DFT results

* Si adsorbed on Al(111), Si areal density 2.0 nm⁻², minimum-energy site: r2SCAN+rVV10 on rescaled rev-vdW-DF2 geometries (remark: the same calculation in rev-vdW-DF2 missed its lab check on pure metals) adsorption energy (Si taken from solid Si, negative if exothermic) 0.74 eV
* amorphous InGaZnO4 quenched at 270 K/ps, O atom (bonded to 1 In and 3 Zn at 1.92 to 2.23 Å), defect-free, melt-quenched sample 4: LAK on r2SCAN geometries (remark: such values missed their lab check; a learned potential made the glass) quadrupole coupling C_Q of ¹⁷O -2.07 MHz
* the first transition state in the aqueous cleavage of the Si-O bond of Si(OH)3-OAl(OH)2(H2O) (a cluster model of a silicate of Al) by acid hydrolysis with H3O⁺, 3 further explicit waters, etchant at 1 mol/L, associative path; at this point: Si-O forms and 2 H transfers: ωB97M-V/SMD//B3LYP-D4 Si-O Wiberg bond order (bond to the leaving group) 0.55, intrinsic atomic orbital charge on the central Si 1.92 e, intrinsic atomic orbital charge on the leaving O -0.89 e, Si-O Wiberg bond order (forming bond) 0.21
* amorphous SiO2 film surface with an areal OH density of 4.1/nm², reaction O-H* + Ru(EtCp)2 → O-Ru(EtCp)* + EtCpH (Ru(EtCp)2 = bis(ethylcyclopentadienyl)ruthenium) at a full inhibitor layer of (3-aminopropyl)triethoxysilane (bound by APTES + H* → SiC7H18NO2* + C2H6O; 1.4 per nm²), less one molecule per cell,, 1.45 nm² supercell: rev-vdW-DF2//r2SCAN+rVV10 (remark: not checked against measurements; one patch of a glass that a learned potential made; the slab has a lower form) transition-state energy (relative to the separated reactants) 1.27 eV, activation barrier (from the adsorbed state) 2.35 eV, reaction energy (from the separated reactants to the adsorbed products) 0.34 eV, reaction energy (from the separated reactants to the separated products) 1.82 eV